Calculated properties

LAK on r2SCAN geometries predicts that an O atom (neighbours Ga at 1.93 Å (which has 4 O), Zn at 2.01 Å (5 O), Zn at 2.06 Å (4 O), In at 2.23 Å (6 O); 3.59 Å from the defect) at an O vacancy (charge +2; the missing O was bonded to 1 In and 3 Zn; nearest metals Zn at 2.0 Å, In at 2.2 Å, Zn at 2.4 Å, Zn at 2.7 Å and Zn at 3.3 Å) in InGaZnO4 in the amorphous state (remark: such values missed their lab check; a learned potential made the glass; includes a lasting rearrangement of the glass) has a quadrupole coupling C_Q of ¹⁷O of -2.39 MHz and a field-gradient asymmetry η of 0.79.